Formula; Case; Theory; Remark; Initial-state Ga 1s binding-energy shift (relative to its element's mean in the defect-free film) [eV]; Initial-state Ga 1s binding-energy shift (relative to the same atom without the defect) [eV]
amorphous Ga₂O₃; "Ga atom (bonded to 5 O; 2.99 Å from the defect) at an O vacancy with one H 2.9 Å away (charge -1; as H on metal; the missing O was bonded to 3 Ga; the metals nearest to the vacant site are Ga at 1.3 Å, Ga at 1.6 Å, Ga at 2.6 Å, Ga at 3.5 Å and Ga at 3.5 Å)"; r2SCAN; "not checked against measurements; a learned potential made the glass; metals trap two of the electrons; without the cell's charged background, about 0.2 eV higher per unit of positive charge; with the core hole its sign may differ"; 0.65; 0.46